Computed values

BaCr(BO₃)₂ (P1̄, No. 2) was studied in r2SCAN+U, where its elastic constant (C11) equals 260 GPa, its elastic constant (C12) equals 91.2 GPa, its elastic constant (C13) equals 85.9 GPa, its elastic constant (C22) equals 261 GPa, its elastic constant (C23) equals 72.1 GPa and its elastic constant (C33) equals 86.8 GPa.
BaFe₂(P₂O₇)₂ (P1̄, No. 2) was studied in r2SCAN+U, where its elastic constant (C24) equals 3.9 GPa, its elastic constant (C25) equals 2.5 GPa, its elastic constant (C26) equals -15.7 GPa, its elastic constant (C34) equals 0.5 GPa, its elastic constant (C35) equals 1.4 GPa and its elastic constant (C36) equals -6.0 GPa.
Nb₈PdGe₂Sb₄ (I4̄2m, No. 121) was studied in r²SCAN, where its elastic constant (C11) equals 264 GPa, its elastic constant (C12) equals 114 GPa, its elastic constant (C13) equals 95.3 GPa, its elastic constant (C33) equals 304 GPa, its elastic constant (C44) equals 68.5 GPa and its elastic constant (C66) equals 73.8 GPa.
Ba2InGa (Amm2) was studied in r²SCAN (remark: elastically unstable), where its elastic constant (C11) equals 55.9 GPa, its elastic constant (C12) equals 9.6 GPa, its elastic constant (C13) equals 7.1 GPa, its elastic constant (C22) equals 45.7 GPa, its elastic constant (C23) equals 19.0 GPa and its elastic constant (C33) equals 14.5 GPa.
Within r2SCAN+rVV10, C₇H₇N₂O₈Pr (P1̄, No. 2) is found to have an elastic constant (C45) of -7.1 GPa, an elastic constant (C46) of 0.6 GPa and an elastic constant (C56) of -7.4 GPa.
Within r²SCAN, Sr3Rh7B2 (R-3m) is found to have an elastic constant (C11) of 216 GPa, an elastic constant (C12) of 82.2 GPa, an elastic constant (C13) of 84.7 GPa, an elastic constant (C33) of 207 GPa, an elastic constant (C44) of 34.0 GPa and an elastic constant (C14) of 3.2 GPa.
Within r²SCAN, Pt₂PdSi (Cmcm, No. 63) is found to have an elastic constant (C44) of 38.2 GPa, an elastic constant (C55) of 80.2 GPa and an elastic constant (C66) of 51.8 GPa.
Within r²SCAN, La₃AgZn (Cmcm, No. 63) is found to have an elastic constant (C44) of 27.4 GPa, an elastic constant (C55) of 15.3 GPa and an elastic constant (C66) of 27.6 GPa.
Within r2SCAN+U+rVV10, TiI₂Cl (Amm2, No. 38) (remark: elastically unstable) is found to have an elastic constant (C44) of 6.0 GPa, an elastic constant (C55) of 8.9 GPa and an elastic constant (C66) of -0.7 GPa.
Within r²SCAN, TiAuSn (P6₃mc, No. 186) is found to have an elastic constant (C11) of 188 GPa, an elastic constant (C12) of 116 GPa, an elastic constant (C13) of 63.3 GPa, an elastic constant (C33) of 73.3 GPa and an elastic constant (C44) of 33.0 GPa.
Within r2SCAN+rVV10, Cs3Rb2TlBr6 (C2/m) is found to have an elastic constant (C11) of 36.7 GPa, an elastic constant (C12) of 4.6 GPa, an elastic constant (C13) of 6.1 GPa, an elastic constant (C22) of 23.9 GPa, an elastic constant (C23) of 18.2 GPa and an elastic constant (C33) of 22.8 GPa.
Within r²SCAN, Rh₂In₅ (C2/m, No. 12) is found to have an elastic constant (C11) of 154 GPa, an elastic constant (C12) of 78.9 GPa, an elastic constant (C13) of 52.5 GPa, an elastic constant (C22) of 125 GPa, an elastic constant (C23) of 90.1 GPa and an elastic constant (C33) of 134 GPa.